Simulation summary

formula  method  remark  result
fluorine substituting for oxygen in amorphous indium gallium zinc oxide (In:Ga:Zn = 1:3:2)  DFT-r2SCAN  a learned potential made the glass; not checked against measurements; the sites that gave a value needn't be typical  standard deviation over sites of the reaction energy of filling the O vacancy (from ½F2, charge 0 when empty and +1 when filled, Fermi level at the conduction band minimum) 0.35 eV
chlorine substituting for oxygen in amorphous indium gallium zinc oxide (In:Ga:Zn = 3:1:1)  DD-PBE0  a learned potential made the glass; not checked against measurements  standard deviation over sites of the reaction energy of filling the O vacancy (from ½Cl2, charge 0 when empty and +1 when filled, Fermi level at the conduction band minimum) 0.55 eV; standard deviation over sites of the reaction energy of filling the O vacancy (from ½Cl2, charge +2 when empty and +1 when filled, Fermi level at the conduction band minimum) 0.64 eV